Computed values

With r2SCAN on HSE06 geometries, we obtain for substitutional nitrogen on the oxygen site (N_{O}) in ferroelectric orthorhombic HfO₂ (charge +2, spin 1/2, on the O site with 3 Hf at a mean 2.10 Å, about C1 symmetry, nucleus: Hf with 6 O at 1.99 to 2.28 Å and 1 N at 2.10 Å, 2.1 Å from the atom with the most spin) (remark: the electron may be partly the host's own; the isotropic part lacks core polarization) a ¹⁷⁷Hf isotropic hyperfine parameter a_iso of -17.5 MHz and a ¹⁷⁷Hf anisotropic hyperfine parameter b (A∥ = a + 2b) of 2.13 MHz.